Simulation summary

[DFT-LDA] zinc-blende cadmium monosulfide: optical anisotropy Δn (n_e − n_o) = 0.000; vs measured: CdS (P63mc): size of the birefringence = 0.014 (single crystal, at 550 nm)